First-principles data

The reaction H2S(g) → S(surface) + H2(g) on bare Al(100) following sulfur adsorption, 18.9 × 10¹⁴ cm⁻² S added (surface unit cell of 1.27 nm²) was studied in rev-vdW-DF2//r2SCAN+rVV10 (remark: r2SCAN+rVV10 missed its lab check; a rebuilt layer, which a real surface needn't reach), where its mean energy of reaction for building up this coverage from zero equals -1.84 eV.